Task: estimate the r²SCAN+rVV10 result for interstitial Ta in Ge4SeS3 [P-1] (an ordered alloy) (remark: this charge state isn't settled).
Answer: distance from the Ta atom to its nearest neighbour, S (charge -1) 2.50 Å and distance from the Ta atom to its nearest neighbour, S (charge -2) 2.50 Å